Computed values

R-type (parallel) bilayer GaSe with the stacking sequence AbbA BccB, at +4% biaxial strain, sites lettered from the bottom, anions in capitals by HSE06 on r²SCAN+rVV10 geometries (remark: not checked against measurements) → calculated band gap 1.5 eV
neodymium- and tantalum-doped TiO2 anatase (1 Nd and 1 Ta in place of titanium in 16 formula units), lowest arrangement found, stress-free, space group P1 by DD-PBE0 on r²SCAN+rVV10 geometries (remark: not checked against measurements; 4f levels left out) → calculated band gap 3.6 eV
Sr-W co-doped m-HfO2 (P21/c), 6.25 cat% Sr and 6.25 cat% W, stress-free, one quasi-random Hf28Sr2W2O64 cell by HSE (remark: not checked against measurements) → calculated band gap (counting any defect levels) 3.9 eV
wurtzite GaN with Ca on 4.17% of the cation sites and Sn on 4.17% of the cation sites, stress-free, one quasi-random Ga44Ca2Sn2N48 cell, lowest unconstrained path found for polarization reversal in 48 formula units by HSE06 on r²SCAN+rVV10 geometries → calculated band gap (at the transition state) 2.7 eV
polar orthorhombic (Pca21) Hf0.5Zr0.5O2 with Ca on 6.25% of the cation sites and compensating vacancies on 3.12% of the O sites, clamped to the polar phase's (111) plane at +2% biaxial strain, in its own lowest orientation, one quasi-random Hf15Zr15Ca2O62 cell by r²SCAN+rVV10 (remark: not checked against measurements) → calculated band gap (counting any defect levels) 4.0 eV
wurtzite AlN co-doped with B (8.33% of cation sites) and La (8.33% of cation sites), stress-free, one quasi-random Al40B4La4N48 cell by HSE06 on r²SCAN+rVV10 geometries (remark: this method missed its lab check) → calculated band gap (counting any defect levels) 3.8 eV
polar orthorhombic (Pca21) Hf0.5Zr0.5O2 with Y on 9.38% of the cation sites and V on 9.38% of the cation sites, stress-free, one quasi-random Hf13Zr13Y3V3O64 cell by DFT-LDA (remark: not checked against measurements; the polar phase is strongly distorted) → calculated band gap (counting any defect levels) 1.8 eV
antipolar orthorhombic (Pbca) ZrO2 with Ba on 3.12% of the cation sites and Nb on 6.25% of the cation sites, stress-free, one quasi-random Zr29Nb2BaO64 cell by HSE06 on r²SCAN+rVV10 geometries (remark: not checked against measurements) → calculated band gap (counting any defect levels) 4.3 eV
WSSe/BP bilayer (WSSe as Se-W-S from the bottom, BP uppermost) in AbA Ba stacking, sites lettered from the bottom, anions in capitals, strained to a common lattice by HSE06 on r²SCAN+rVV10 geometries (remark: not checked against measurements) → calculated band gap 1.4 eV
zinc blende GaN with Zn on 16.7% of the cation sites and Ge on 16.7% of the cation sites, stress-free, one quasi-random Ga32Zn8Ge8N48 cell by r²SCAN (remark: the same calculation in HSE06 missed its lab check) → calculated band gap (counting any defect levels) 1.5 eV
an SnS-type monolayer of SiS, relaxed from a polar start by PBEsol with spin-orbit coupling (remark: not checked against measurements; another form is lower than the polar one) → calculated band gap 1.2 eV
perovskite SrZrO3:Al,Ta (1 Al_Zr + 1 Ta_Zr per 8 f.u.), lowest arrangement found, stress-free, space group P-1 by HSE06 on r²SCAN+rVV10 geometries (remark: not checked against measurements) → calculated band gap 4.8 eV